Calculated properties

At the r2SCAN on HSE06 geometries level, C on Si's site next to interstitial C in diamond cubic Si (Fd-3m) (charge 0, spin 1, about D2d symmetry, nucleus: Si with 4 Si at 2.34 to 2.36 Å, 3.95 Å from the atom with the most spin, mean of 4 alike) (remark: the isotropic part lacks core polarization) shows a Si-29 contact hyperfine constant of 1.51 MHz and an anisotropic ²⁹Si hyperfine constant b (A∥ = a + 2b) of -0.19 MHz. According to DD-PBE0 on HSE06 geometries, a defect pair of a silicon monovacancy and a substitutional phosphorus impurity at the silicon site (V(Si)–P(Si)) in 4H-silicon carbide (#186) (4H polytype, charge 0, spin 3/2, on the hexagonal site of Si and the quasi-cubic site of Si, about Cs symmetry, nucleus: Si with 4 C at 1.83 to 1.91 Å, 1.83 Å from the atom with the most spin) (remark: the isotropic part lacks core polarization) has a Si-29 contact hyperfine constant of 9.21 MHz and an anisotropic ²⁹Si hyperfine constant b (A∥ = a + 2b) of -0.21 MHz. According to HSE06, a substitutional yttrium impurity at the silicon site (Y(Si)) in α-quartz silicon dioxide (charge 0, spin 1/2, about C1 symmetry, nucleus: Si with 4 O at 1.60 to 1.67 Å, 1.67 Å from the atom with the most spin) (remark: the isotropic part lacks core polarization) has a Si-29 contact hyperfine constant of 38.7 MHz and an anisotropic ²⁹Si hyperfine constant b (A∥ = a + 2b) of -0.91 MHz. At the PBEsol on HSE06 geometries level, gold at an interstitial site (Au(i)) in beta-silicon nitride (charge -2, spin 1/2, about Cs symmetry, nucleus: Si with 4 N at 1.78 to 1.89 Å and 1 Si at 2.47 Å, with the most spin, mean of 2 alike) (remark: this charge is never the stable one; the isotropic part lacks core polarization) shows a Si-29 contact hyperfine constant of -212 MHz and an anisotropic ²⁹Si hyperfine constant b (A∥ = a + 2b) of -21.5 MHz.